Calculated properties

compound  symmetry  theory  magnetization M [μB/atom]
In4CrCl6  P4/mnc, no. 128  r2SCAN+U+rVV10  0.00